DFT results

KNaTe5 (space group Cmcm) by hybrid DFT (HSE06) -> calculated smallest direct gap 0.37 eV
NbWO₃Br₅ (space group P1) by vdW-DF3-opt2 -> calculated smallest direct gap 1.11 eV
CsAlCl₄ (space group I4/mcm) by hybrid DFT (HSE06) -> calculated smallest direct gap 6.62 eV
Fe₂As₂O₇ (space group C2) by r2SCAN+U -> calculated smallest direct gap 1.70 eV
Rb₂MgNiCl₆ (space group P4/mmm) by r2SCAN+rVV10 -> calculated smallest direct gap 2.29 eV
K2TiS3 (space group Cmc21) by DFT (PBE) -> calculated smallest direct gap 1.19 eV
BiAu3I6 (space group P-31m) by hybrid DFT (HSE06) -> calculated smallest direct gap 1.96 eV
ScRhS₃ (space group R-3) by DFT (r2SCAN) -> calculated smallest direct gap 1.22 eV
BaSiO3 (space group Pna21) by hybrid DFT (HSE06) -> calculated smallest direct gap 6.47 eV, calculated density 4.37 g/cc, E_hull (compound itself excluded from the hull) 24 meV atom⁻¹; vs experiment: BaSiO3 (orthorhombic, P212121): density 4.399 g/cm³ (298 K)
K₂HgSnS₄ (space group I-42m) by HSEsol -> calculated smallest direct gap 2.96 eV, calculated density 4.36 g/cc, E_hull (compound itself excluded from the hull) -4 meV atom⁻¹
alpha-Cd₃TeO₆ by hybrid DFT (HSE06) -> calculated smallest direct gap 2.44 eV, calculated density 7.41 g/cc, E_hull (compound itself excluded from the hull) 27 meV atom⁻¹
Nd₂TeS₂ (space group P-3m1) by hybrid DFT (HSE06) (remark: 4f levels left out) -> calculated smallest direct gap 2.78 eV, calculated fundamental gap including spin–orbit effects 2.27 eV
CuNiO(SO₄) (space group C2/c) by r2SCAN+U -> calculated smallest direct gap 1.47 eV
Cs₃TaTe₄ (space group P-42₁c) by hybrid DFT (HSE06) -> calculated smallest direct gap 2.34 eV
Cs6Pd2Pt (space group P-62m) by DFT (PBE) -> calculated smallest direct gap 1.02 eV
Tl₂HgSnS₄ (space group I-42m) by hybrid DFT (HSE06) -> calculated smallest direct gap 1.60 eV
CaSiH₆ (space group R-3) by DFT (PBE) -> calculated smallest direct gap 2.65 eV
BaPdC₂ (space group P4/nmm) by hybrid DFT (HSE06) -> calculated smallest direct gap 2.03 eV
AgSbI₄ (space group P2/m) by hybrid DFT (HSE06) -> calculated smallest direct gap 1.94 eV
LuOF (space group P4/nmm) by hybrid DFT (HSE06) -> calculated smallest direct gap 6.49 eV
RbNiPdF₅ (space group Pmmm) by r2SCAN+U -> calculated smallest direct gap 1.60 eV
SrCuVS3 (space group Cmcm) by hybrid DFT (HSE06) -> calculated smallest direct gap 1.01 eV
YCl₃ (space group P6₃/m) by vdW-DF-cx -> calculated smallest direct gap 4.08 eV
KNaIn₂Te₄ (space group I422) by hybrid DFT (HSE06) -> calculated smallest direct gap 1.79 eV
NaZnAs (space group P4/nmm) by HSEsol -> calculated smallest direct gap 1.18 eV, calculated density 4.54 g/cc, E_hull (compound itself excluded from the hull) -108 meV atom⁻¹
CsReCl₄ (space group I4/mcm) by hybrid DFT (HSE06) -> calculated smallest direct gap 3.49 eV
KAlTe₂ (space group C2/c) by hybrid DFT (HSE06) -> calculated smallest direct gap 2.82 eV, calculated fundamental gap including spin–orbit effects 2.75 eV, calculated density 3.68 g/cc, E_hull (compound itself excluded from the hull) -66 meV atom⁻¹
Cs2HgSn (space group Cmcm) by hybrid DFT (HSE06) -> calculated smallest direct gap 0.70 eV, calculated density 5.11 g/cc
Na2LiPO4 (space group Pmn21) by DFT (r2SCAN) -> calculated smallest direct gap 4.93 eV
Cs₂CeAt₆ (space group P6₃mc) by hybrid DFT (HSE06) -> calculated smallest direct gap 1.53 eV
TaI₄ (space group C2/m) by hybrid DFT (HSE06) -> calculated smallest direct gap 1.18 eV, calculated fundamental gap including spin–orbit effects 0.93 eV
MgZnBe₄N₄ (space group R3m) by HSEsol -> calculated smallest direct gap 3.96 eV, calculated density 3.90 g/cc, E_hull (compound itself excluded from the hull) 44 meV atom⁻¹